Compound, Case, Functional, Remark, Result
"amorphous mixed oxide of indium, gallium and zinc in the atomic proportions 3:2:1", "O atom (bonded to 3 In and 1 Ga; 2.78 Å from the defect) at interstitial H (charge -1; as H on metal; nearest metals In at 1.9 Å, In at 2.2 Å, In at 2.7 Å, In at 2.8 Å and Ga at 2.9 Å)", LAK on r2SCAN geometries, such values missed their lab check; a learned potential made the glass; usually not the lowest form at this charge, nuclear quadrupole coupling constant C_Q of ¹⁷O -2.98 MHz
amorphous gallium zinc oxide with an atomic Ga:Zn ratio of 2:1, "O atom (bonded to 3 Ga at 1.81 to 1.94 Å), quenched structure 4, no defects", LAK on r2SCAN geometries, such values missed their lab check; a learned potential made the glass, nuclear quadrupole coupling constant C_Q of ¹⁷O 5.40 MHz
amorphous indium gallium oxide with an atomic In:Ga ratio of 1:5, "O atom (bonded to 3 Ga; 2.75 Å from the defect) (the higher in coupling of 2 such) at an O vacancy with one H 3.2 Å away (charge -1; as H on metal; the missing O was bonded to 3 Ga; the metals nearest to the vacant site are Ga at 1.6 Å, In at 1.8 Å, Ga at 2.1 Å, Ga at 3.1 Å and Ga at 3.4 Å)", HSE06 on r2SCAN geometries, "such values missed their lab check; a learned potential made the glass; metals trap two of the electrons, and in HSE06 such forms are almost never as stable as charge +1", nuclear quadrupole coupling constant C_Q of ¹⁷O 6.27 MHz
"amorphous mixed oxide of indium, gallium and zinc in the atomic proportions 1:3:6", "O atom (bonded to 1 Ga and 2 Zn; 3.37 Å from the defect) at an O vacancy holding one H (charge +1; as H on metal; the missing O was bonded to 1 Ga and 3 Zn; nearest metals Ga at 1.7 Å, Zn at 2.0 Å, Zn at 2.1 Å, Zn at 2.6 Å and Zn at 3.4 Å)", LAK on r2SCAN geometries, "such values missed their lab check; a learned potential made the glass; the sign means little, as η is near 1", nuclear quadrupole coupling constant C_Q of ¹⁷O -4.87 MHz
amorphous InGaZnO₄ (a-InGaZnO₄), "O atom (bonded to 1 In, 1 Ga and 1 Zn; 3.30 Å from the defect) at an O vacancy (charge +2; the missing O was bonded to 1 In, 1 Ga and 2 Zn; nearest metals Zn at 2.2 Å, Zn at 2.4 Å, Ga at 2.5 Å, In at 2.6 Å and Ga at 3.5 Å)", r2SCAN meta-GGA, "such values missed their lab check; a learned potential made the glass; the sign means little, as η is near 1", nuclear quadrupole coupling constant C_Q of ¹⁷O 5.11 MHz; electric field gradient asymmetry parameter 0.91
"amorphous mixed oxide of indium, gallium and zinc in the atomic proportions 2:1:2", "O atom (bonded to 1 In, 1 Ga and 2 Zn; 2.91 Å from the defect) at interstitial H (charge -1; as H on metal; nearest metals In at 1.8 Å, Zn at 1.9 Å, Ga at 2.7 Å, Zn at 2.8 Å and In at 3.6 Å)", r2SCAN meta-GGA, such values missed their lab check; a learned potential made the glass; usually not the lowest form at this charge; includes a lasting rearrangement of the glass, nuclear quadrupole coupling constant C_Q of ¹⁷O -2.98 MHz; electric field gradient asymmetry parameter 0.35
amorphous In-Zn oxide (In:Zn = 2:1), "O atom (bonded to 2 In and 1 Zn; 3.48 Å from the defect) at an O vacancy (charge 0; the missing O was bonded to 3 In and 1 Zn; nearest metals In at 1.6 Å, In at 2.1 Å, In at 2.4 Å, Zn at 2.7 Å and In at 3.7 Å)", r2SCAN meta-GGA, such values missed their lab check; a learned potential made the glass; it may ionize in a larger cell, nuclear quadrupole coupling constant C_Q of ¹⁷O 4.49 MHz; electric field gradient asymmetry parameter 0.19
amorphous In-Zn oxide (In:Zn = 1:3), "O atom (bonded to 4 Zn; 3.08 Å from the defect) at interstitial H (charge +1; as a hydroxyl; nearest metals Zn at 2.4 Å, Zn at 2.5 Å, In at 2.6 Å, In at 2.9 Å and Zn at 2.9 Å)", HSE06 on r2SCAN geometries, "such values missed their lab check; a learned potential made the glass; includes a lasting rearrangement of the glass; the sign means little, as η is near 1", nuclear quadrupole coupling constant C_Q of ¹⁷O 1.55 MHz